tetragonal uranium oxide selenide [P4/nmm], (100) face, 5.7 Å thick layer
functional: MS0
net magnetic moment μ: 0.67 Bohr magnetons per atom

hexagonal GaCuMn [P$\bar{6}$2m], (10$\bar{1}$0) face, 8.1 Å thick layer
functional: r2SCAN
net magnetic moment μ: 1.35 Bohr magnetons per atom

orthorhombic chromium diarsenide [Cmc2$_{1}$], (010) face, 5.7 Å thick layer
functional: PBEsol
net magnetic moment μ: 0.31 Bohr magnetons per atom

tetragonal AuCoBaP [P4/nmm], (100) face, 3.8 Å thick layer
functional: HSE06
remark: doubtful: a missing or small moment may come from starting with too little spin, or none
net magnetic moment μ: 0.00 Bohr magnetons per atom